First-principles data

At the DFT-r2SCAN level, AuRbTe (space group Pmma) shows an electronic permittivity by r2SCAN of 4.79.
According to DFT-r2SCAN, As<sub>2</sub>HgNa<sub>4</sub> (space group R-3m) has an electronic permittivity by r2SCAN of 5.84.
According to DFT-r2SCAN, TlReO4 (space group I41/a) has an electronic permittivity by r2SCAN of 3.56.
At the DFT-r2SCAN level, orthorhombic lead chloride shows an electronic permittivity by r2SCAN of 4.72. Experiment gives PbCl2 (Pnma) an electronic permittivity of 4.5 (square of refractive index).
According to DFT-r2SCAN, strontium hydroxyfluoride (space group Pnma) has an electronic permittivity by r2SCAN of 2.63.
According to DFT-r2SCAN, F<sub>4</sub>HfORb<sub>2</sub> (space group C2/m) has an electronic permittivity by r2SCAN of 2.39.
According to DFT-r2SCAN, lanthanum tantalum oxynitride (space group I2<sub>1</sub>2<sub>1</sub>2<sub>1</sub>) has an electronic permittivity by r2SCAN of 9.37.
According to DFT-r2SCAN, Ba<sub>3</sub>Cd<sub>5</sub>HgP<sub>6</sub> (space group P31m) has an electronic permittivity by r2SCAN of 11.02.
At the DFT-r2SCAN level, vacancy-ordered double perovskite cesium hafnium iodide shows an electronic permittivity by r2SCAN of 4.04.
At the DFT-r2SCAN level, As<sub>2</sub>BeK<sub>2</sub>Rb<sub>2</sub> (space group R-3m) shows an electronic permittivity by r2SCAN of 4.23.
According to DFT-r2SCAN, BaNaP (space group P-62m) has an electronic permittivity by r2SCAN of 7.29.
At the DFT-r2SCAN level, Sc4N2S3 (space group C2/c) shows an electronic permittivity by r2SCAN of 7.54.
According to DFT-r2SCAN, Hg2As2PBr (space group C2/c) has an electronic permittivity by r2SCAN of 11.07.
According to DFT-r2SCAN, lithium borohydride (space group Pmn2<sub>1</sub>) has an electronic permittivity by r2SCAN of 2.43.
At the DFT-r2SCAN level, BeF<sub>4</sub>KLi (space group P6<sub>3</sub>) shows an electronic permittivity by r2SCAN of 1.79.
At the DFT-r2SCAN level, F<sub>4</sub>Li<sub>2</sub>Mg (space group R3m) shows an electronic permittivity by r2SCAN of 1.93.